Simulation summary

OH-terminated m-HfO2(-111) (terminal OH: 2.3 nm⁻², bridging OH: 2.3 nm⁻²), C atom (in C4H12NSi; bonded to 2 H, N and C; one of 2 alike) of the adsorbed product of the step O-H* + SiH2(NEt2)2 → O-SiH2(NEt2)* + HNEt2, coverage 0.76 per nm² / r2SCAN ΔSCF on r2SCAN+rVV10 geometries (remark: its lab check passed, but had no case like this; the product may have lower forms) / C 1s core-level binding energy (CLBE, from the surface's pre-adsorption vacuum level, aligned to one measured peak): 290.42 eV
a-SiO2 with OH coverage of 4.1 nm⁻², C atom (bonded to 2 H, O and C; one of 4 alike) of intact adsorbed Hf(OEt)4, coverage 0.34 per nm² / r2SCAN ΔSCF on r2SCAN+rVV10 geometries (remark: its lab check passed, but had no case like this; one small patch, and a learned potential made the glass; the surface is metastable, as it has a lower form; at best metastable, as a reacted form is lower) / C 1s core-level binding energy (CLBE, from the surface's pre-adsorption vacuum level, aligned to one measured peak): 291.86 eV
a-Al2O3 with OH coverage of 7.2 nm⁻², C atom (bonded to H and 2 C; one of 5 alike) of intact adsorbed SiPh(OMe)3, coverage 0.45 per nm² / PBEsol ΔSCF on r2SCAN+rVV10 geometries (remark: its lab check passed, but had no case like this; one small patch, and a learned potential made the glass; the surface is metastable, as it has a lower form) / C 1s core-level binding energy (CLBE, from the surface's pre-adsorption vacuum level, aligned to one measured peak): 290.25 eV
H-covered Ru(0001) (θ = 1 ML, fcc sites), C atom (bonded to 2 H, N and C; one of 2 alike) of intact adsorbed SiH3(NEt2), coverage 0.99 per nm² / PBEsol ΔSCF on r2SCAN+rVV10 geometries (remark: its lab check passed, but had no case like this) / C 1s BE (vs. EF, one-point calibration to experiment): 285.57 eV
pristine (0001) facet of β-phase Si3N4, C atom (bonded to F and 2 C, and to N of the surface) of intact adsorbed hexafluorobutadiene, coverage 0.67 per nm² / HSE06 ΔSCF on r2SCAN+rVV10 geometries (remark: its lab check passed, but had no case like this; the surface is metastable, as it has a lower form; at best metastable, as a reacted form is lower) / C 1s core-level binding energy (CLBE, from the surface's pre-adsorption vacuum level, aligned to one measured peak): 295.07 eV
Si(100)-(2×1), with one OH and one H on each dimer, and every OH on the same side of the row, C atom (in a molecule with no bond to the surface; bonded to 3 F and C) of intact adsorbed CF3COOH, coverage 0.85 per nm² / PBEsol ΔSCF on r2SCAN+rVV10 geometries (remark: the surface is metastable, as it has a lower form; at best metastable, as a reacted form is lower; less sure, as electrons probably drifted into a level that the hole pulls down) / C 1s core-level binding energy (CLBE, from the surface's pre-adsorption vacuum level, aligned to one measured peak): 297.24 eV
bare Ge(100), with buckled dimers (p(2×2)), C atom (in C8H24N4Ta; bonded to 3 H and N; one of 8 alike) of the adsorbed product of the step Ta(NMe2)5 → Ta(NMe2)4* + NMe2*, coverage 0.78 per nm² / HSE06 ΔSCF on r2SCAN+rVV10 geometries (remark: its lab check passed, but had no case like this; the product may have lower forms) / C 1s core-level binding energy (CLBE, from the surface's pre-adsorption vacuum level, aligned to one measured peak): 290.80 eV
hydroxylated wurtzite ZnO(0001), with 5.6 bridging OH per nm², C atom (in CH3Zn; bonded to 3 H and Zn) of the adsorbed product of the step O-H* + ZnMe2 → O-ZnMe* + CH4, coverage 0.92 per nm² / PBEsol ΔSCF on r2SCAN+rVV10 geometries (remark: its lab check passed, but had no case like this; the slab has an unscreened polarization field; the slab's own field lowers the top's lines by roughly 0.2 eV against the substrate's; the product may have lower forms) / C 1s core-level binding energy (CLBE, from the surface's pre-adsorption vacuum level, aligned to one measured peak): 287.22 eV